Calculated properties

| formula | symmetry | case | theory | Seebeck coefficient S at T = 600 K and doping concentration 1e+18 cm⁻³ [uV/K] | Seebeck coefficient S at T = 600 K and doping concentration 1e+19 cm⁻³ [uV/K] | Seebeck coefficient S at T = 600 K and doping concentration 1e+20 cm⁻³ [uV/K] | Seebeck coefficient S at T = 600 K and doping concentration 1e+21 cm⁻³ [uV/K] |
|---|---|---|---|---|---|---|---|
| SrZnC2O6 | R-3 | n-type conduction | HSE06 + spin-orbit coupling | -581 | -384 | -195 | -61 |